DFT (PBEsol) run on w-AlN, -2.4% [11-20] uniaxial strain, lateral dimensions fixed finished: conduction-band effective mass = 0.31 m0
GLLB-SC run on SrCaO2 (P-6m2) (remark: doubtful) finished: conduction-band effective mass = 0.82 m0
DFT (PBEsol) run on NaLiVNbS6 (R3) (remark: doubtful) finished: conduction-band effective mass = 1.67 m0
DFT (PBEsol) run on GeO2 (Pnma) finished: conduction-band effective mass = 0.38 m0
DFT (LDA) run on HfZrS3Se (P3m1), under uniaxial strain of +2% in the [0001] direction (remark: doubtful: the gap is so narrow that the bands may be inverted) finished: conduction-band effective mass = 0.47 m0
mBJ run on HgZn3S4 (P3m1), -1.5% biaxial strain in the (0001) plane finished: conduction-band effective mass = 0.28 m0
DFT (PBE) run on Sb4GaVS10 (Cm) finished: conduction-band effective mass = 1.03 m0
PW91 run on B1 PbSe finished: conduction-band effective mass = 0.13 m0 [expt.: electron mass 0.07 m_e (300 K)]